First-principles data

With PBEsol at r²SCAN's lattice, we obtain for the Mg-S pair (Mg_Si–S_O) in alpha-quartz silicon dioxide (#154) (charge +2, C1 symmetry) an average S–O bond length over 2 bonds to the defect S of 1.614 Å.
With PBEsol at r²SCAN's lattice, we obtain for the Na-S pair (Na_Zn–S_O) in ZnO (zinc(II) oxide) (charge +3, C1 but nearly Cs symmetry) (remark: further local modes may be missing) an average S–O bond length over 2 bonds to the defect S of 1.634 Å.
With r2SCAN, we obtain for S on O's site next to Zn on Ga's site in β-Ga2O3 (C2/m) (charge +3, at a 6-fold site of Ga and a 4-fold site of O, C1 but nearly Cs symmetry) an average S–O bond length over 2 bonds to the defect S of 1.579 Å and a net spin magnetic moment of 0 μ_B.